First-principles data

At the DFT-r2SCAN level, P on In's site in zinc-blende InP (F-43m) (charge 0, C3v symmetry, local vibrational mode: the 2nd highest of 6, mostly of atoms other than the defect's P, 2-fold degenerate, in a phonon gap) (remark: its lab check passed, but had no case like this) shows a harmonic wavenumber ν̃ of 279 1/cm and a harmonic frequency calculated in the 64-atom host supercell with one k-point of 279 1/cm. According to PBEsol at r2SCAN's lattice, a defect pair of antisite gallium on the arsenic sublattice and nitrogen incorporated on the arsenic sublattice in zinc-blende GaAs (charge 0, Cs symmetry, local vibrational mode: the highest of 3) (remark: the ground state's spin is unsure; another spin is lower in r2SCAN) has a harmonic frequency calculated in the 64-atom host supercell with one k-point of 454 1/cm. At the rev-vdW-DF2 level, the band of the O-H stretch of hydrogen-bonded OH bonded to Si (one mode per cell) at the reacting site before the step O-Hf(OMe)3* + H2S → O-Hf(OMe)2(SH)* + MeOH (earlier: Hf(OMe)4 monomer binds at O-H and loses OMe as MeOH) on α-cristobalite SiO2(101) surface with 4.9 single silanol groups per nm² (1.6 nm² cell) (remark: such values missed their lab check in r2SCAN+rVV10) shows a band position (harmonic approximation) of 3260 1/cm. At the DFT-PBEsol level, the band of the bend of SiH bonded to three Mo (the lower in wavenumber of 2 such; one mode per cell) at the reacting site before the step Cl* + SiH3* → SiH3Cl (earlier: SiH3Cl dissociates at its bond to Cl) on pristine Mo(110) slab (1.1 nm² cell) (remark: such values missed their lab check in r2SCAN+rVV10) shows a band position (harmonic approximation) of 475 1/cm. At the DFT-PBEsol level, the band of the N-H stretch of hydrogen-bonded NH2 bonded to Si (the lower in wavenumber of 2 such; one mode per cell) at the reacting site after the step N-HfCl(NH2)2* + NH3 → N-Hf(NH2)3* + HCl (earlier: HfCl4 binds at N-H and loses Cl as HCl, then NH3 replaces the grafted group's Cl with NH2, releasing HCl (twice)) on NH2/NH-terminated β-Si3N4(0001) (6.0 NH2 nm⁻², 6.0 NH nm⁻²) (1.5 nm² cell) (remark: such values missed their lab check in r2SCAN+rVV10; the product may have lower forms) shows a band position (harmonic approximation) of 3042 1/cm. At the DFT-r2SCAN level, a defect pair of phosphorus incorporated on the tellurium sublattice and a tellurium vacancy defect in zinc-blende ZnTe (charge +1, Cs symmetry, local vibrational mode: the highest of 4, mainly a stretch of Zn-P) shows a harmonic wavenumber ν̃ of 378 1/cm and a harmonic frequency calculated in the 64-atom host supercell with one k-point of 380 1/cm. At the rev-vdW-DF2 level, the band of the Al-N stretch of N bonded to Al and two C (one mode per cell) at the reacting site after the step Hf(NMe2)4 → Hf(NMe2)3* + NMe2* on pristine AlN(10-10) (0.9 nm² cell) (remark: the product may have lower forms; less sure, as it couples to atoms that were held) shows a band position (harmonic approximation) of 589 1/cm. At the HSE06 at r2SCAN's lattice level, interstitial H next to interstitial H in cubic Sc2O3 (Ia-3) (charge 0, C1 symmetry, local vibrational mode: the highest of 4, mainly a stretch of H-H) (remark: the structure may be metastable in r2SCAN) shows a harmonic wavenumber ν̃ of 4332 1/cm. At the rev-vdW-DF2 level, the band of the symmetric C-H stretch of CH3 bonded to N (2 modes per cell) at the reacting site before the step O-H* + O-SiMe2(NMe2)* → (O)2SiMe2* + HNMe2 (earlier: SiMe2(NMe2)2 binds at O-H and loses NMe2 as HNMe2) on α-Al2O3(0001) (hydroxylated, bridging OH: 15.3 nm⁻²) (1.4 nm² cell) (remark: such values missed their lab check in r2SCAN+rVV10) shows an intensity-weighted harmonic frequency ΣI_iω_i/ΣI_i of 2860 1/cm. At the PBEsol at r2SCAN's lattice level, Sc on Si's site next to interstitial C in 4H-SiC (P63mc) (4H polytype, charge 0, Cs symmetry, local vibrational mode: the only one, mainly a stretch of C-C) shows a harmonic wavenumber ν̃ of 1602 1/cm. At the RPBE level, a defect pair of a substitutional carbon dopant and a substitutional antimony dopant in Ge-I (at the measured lattice, charge +1, C3v symmetry, local vibrational mode: the highest of 2, 2-fold degenerate) shows a harmonic frequency calculated in the 64-atom host supercell with one k-point of 529 1/cm. According to HSE06 at r2SCAN's lattice, Be on Ga's site next to Si on Ga's site in wurtzite GaN (P63mc) (charge 0, Cs symmetry, local vibrational mode: the 3rd highest of 9, mainly a stretch of N-Si) (remark: may lie within the host's longitudinal optical band) has a harmonic wavenumber ν̃ of 774 1/cm. According to r2SCAN+rVV10, the band of the symmetric Co-Mo stretch of Mo bonded to Cl, four Co and two O (mixed with the motion of the slab's own bonds; one mode per cell) at the reacting site after the step MoO2Cl2 → MoO2Cl* + Cl* on pristine Co(0001) slab (0.8 nm² cell) (remark: such values missed their lab check in r2SCAN+rVV10; the product may have lower forms; less sure, as it couples to atoms that were held) has a band position (harmonic approximation) of 306 1/cm. At the r2SCAN+rVV10 level, the band of the C-H stretch of CH3 bonded to N (the higher in wavenumber of 2 such; 2 modes per cell) at the reacting site before the step SiMe3* → SiMe2* + Me* (earlier: SiMe3(NMe2) dissociates at its bond to NMe2) on pristine Ir(111) slab (1.0 nm² cell) (remark: such values missed their lab check in r2SCAN+rVV10) shows an intensity-weighted harmonic frequency ΣI_iω_i/ΣI_i of 3012 1/cm, a band position with Morse anharmonic correction of 2847 1/cm and a harmonic wavenumber with deuterium substituted for hydrogen of 2206 1/cm. According to rev-vdW-DF2, the band of the antisymmetric deformation of CH3 bonded to C (4 modes per cell) at the reacting site after the step O-H* + AlEt3 → O-AlEt2* + C2H6 on hydroxylated monoclinic HfO2(-111), with 2.3 terminal OH and 2.3 bridging OH per nm² (1.3 nm² cell) (remark: such values missed their lab check in r2SCAN+rVV10; the product may have lower forms) has an intensity-weighted harmonic frequency ΣI_iω_i/ΣI_i of 1436 1/cm. At the DFT-r2SCAN level, a defect pair of chlorine incorporated on the sulfur sublattice and interstitial hydrogen in tungstenite (WS2) (P63/mmc, #194) (2H polytype, at the measured lattice, charge -1, Cs symmetry, local vibrational mode: the 4th highest of 5, mostly of atoms other than the defect's H, in a phonon gap) (remark: its lab check passed, but had no case like this) shows a harmonic wavenumber ν̃ of 263 1/cm and a harmonic mode frequency, ³⁵Cl/³⁷Cl substitution at one Cl atom 2.06 Å from the defect H of 257 1/cm.